compound  symmetry  system  functional  result  measured
La2CdO2Se2  P42/nmc  -  r²SCAN+rVV10  density 6.27 g/cm³; energy above competing phases -21 meV/atom; cohesive energy 5.66 eV/atom  density 6.256 g/cm³ (tetragonal, calculated from lattice parameters)
CrSn3Ge8Te12  Cm  -  r²SCAN+rVV10  density 6.17 g/cm³; energy above competing phases 81 meV/atom; cohesive energy 3.28 eV/atom; states at Fermi level 0.07 per eV per atom  -
tetragonal HoZrSb  I4/mmm  -  r²SCAN+rVV10  density 8.47 g/cm³; energy above competing phases -17 meV/atom; states at Fermi level 0.93 per eV per atom  -
orthorhombic magnesium metavanadate  Pnma  -  r2SCAN  density 3.82 g/cm³; energy above competing phases 117 meV/atom; cohesive energy 5.68 eV/atom  -
scheelite-type CaZnF4  -  -  r2SCAN  density 3.97 g/cm³; energy above competing phases 13 meV/atom; cohesive energy 4.56 eV/atom  -
orthorhombic Cs2Ag2ZrTe4  C222  -  r²SCAN+rVV10  density 5.52 g/cm³; energy above competing phases -42 meV/atom; cohesive energy 3.59 eV/atom  -
lanthanum dititanate pyrochlore  -  -  r²SCAN+rVV10  density 5.73 g/cm³; cohesive energy 7.11 eV/atom  La2Ti2O7 (monoclinic layered perovskite, P21): density 5.78 g/cm³ (theoretical density from unit cell)
rhombohedral NaGe3SbTe5  R3m  -  r²SCAN+rVV10  density 5.84 g/cm³; energy above competing phases 30 meV/atom; cohesive energy 3.09 eV/atom  -
tetragonal ordered BaHf0.125Ti0.875O3  I4/mmm  -  r2SCAN  density 6.39 g/cm³; energy above competing phases 11 meV/atom; cohesive energy 6.52 eV/atom  -
cubic Sr4Bi3  I-43d  -  r²SCAN+rVV10  density 6.29 g/cm³; energy above competing phases 22 meV/atom; cohesive energy 3.30 eV/atom; states at Fermi level 0.81 per eV per atom  -
CuGeAsS  I212121  -  r2SCAN  density 5.02 g/cm³; energy above competing phases 86 meV/atom; cohesive energy 3.57 eV/atom  -
CaGaF5  C2/c  -  r2SCAN  density 3.47 g/cm³; energy above competing phases -2 meV/atom; cohesive energy 4.78 eV/atom  -
monoclinic BaSiP2  C2/c  -  r2SCAN  density 3.80 g/cm³; energy above competing phases -16 meV/atom; cohesive energy 4.25 eV/atom  -
cubic Ti2MoZn  Fm-3m  -  r2SCAN  density 6.89 g/cm³; energy above competing phases 37 meV/atom; cohesive energy 4.29 eV/atom; states at Fermi level 1.01 per eV per atom  -
WC-type ZrSe  -  -  r²SCAN+rVV10  density 7.09 g/cm³; energy above competing phases -154 meV/atom; cohesive energy 5.93 eV/atom; states at Fermi level 0.08 per eV per atom  -
Sr8O7(O2)  Immm  no spin  r2SCAN  density 4.86 g/cm³; cohesive energy 5.12 eV/atom  -
cubic RuPt15Si8  F-43m  -  r2SCAN  density 14.73 g/cm³; energy above competing phases -27 meV/atom; cohesive energy 6.14 eV/atom; states at Fermi level 0.22 per eV per atom  -
monoclinic ordered Hf0.5Ti2.5C2  C2/m  -  r2SCAN  density 6.10 g/cm³; energy above competing phases 94 meV/atom; cohesive energy 6.84 eV/atom; states at Fermi level 0.57 per eV per atom  -
beta-diarsenic tritelluride  R-3m  -  r²SCAN+D4  density 6.20 g/cm³  As2Te3 (monoclinic, C2/m): density 6 g/cm³ (single crystal, 293 K)
Ag2SnTe3  Cc  -  r2SCAN  density 5.91 g/cm³; energy above competing phases -3 meV/atom; cohesive energy 2.80 eV/atom  -
orthorhombic HgCd2Te2Se  Cmc21  -  r²SCAN+rVV10  density 6.46 g/cm³; energy above competing phases 35 meV/atom; cohesive energy 2.29 eV/atom  -
AgGe3Te4  Pm  -  r2SCAN  density 6.55 g/cm³; energy above competing phases 50 meV/atom; cohesive energy 2.97 eV/atom; states at Fermi level 0.36 per eV per atom  -
ScNi31  I4/mmm  -  r2SCAN  density 8.99 g/cm³; energy above competing phases 33 meV/atom; cohesive energy 4.65 eV/atom; states at Fermi level 1.27 per eV per atom  -
Ni11Ge2Se4  P4mm  -  r²SCAN+rVV10  density 7.96 g/cm³; energy above competing phases 24 meV/atom; cohesive energy 4.58 eV/atom; states at Fermi level 0.45 per eV per atom  -
HfPd  Cmcm  -  r2SCAN  density 12.80 g/cm³; cohesive energy 5.92 eV/atom; states at Fermi level 0.566 per eV per atom  -
rhombohedral Ba4IrO6  R-3c  -  r2SCAN  density 7.25 g/cm³; energy above competing phases -9 meV/atom; cohesive energy 5.32 eV/atom  -
inverse spinel dizinc stannate  P4122  -  r²SCAN+rVV10  density 6.46 g/cm³; energy above competing phases 2 meV/atom; cohesive energy 4.36 eV/atom  Zn2SnO4 (spinel, Fd-3m): density 6.393 g/cm³ (X-ray density)
orthorhombic BaAu3In3  Pmmn  -  r2SCAN  density 10.49 g/cm³; energy above competing phases -24 meV/atom; cohesive energy 3.37 eV/atom; states at Fermi level 0.38 per eV per atom  -
monoclinic BaSn(AsO4)2  C2/m  -  r2SCAN  density 4.86 g/cm³; energy above competing phases -16 meV/atom; cohesive energy 4.73 eV/atom  -
triclinic iodine trioxide  P-1  -  optB88-vdW  density 5.20 g/cm³; energy above competing phases 141 meV/atom  -
monoclinic Ag16Sn7MoTe16Se8  Pm  -  r²SCAN+rVV10  density 6.00 g/cm³; energy above competing phases 101 meV/atom; cohesive energy 3.10 eV/atom; states at Fermi level 0.00 per eV per atom  -
tetragonal La2MgO2Se2  P-4m2  -  r2SCAN  density 5.34 g/cm³; energy above competing phases 53 meV/atom; cohesive energy 5.75 eV/atom  -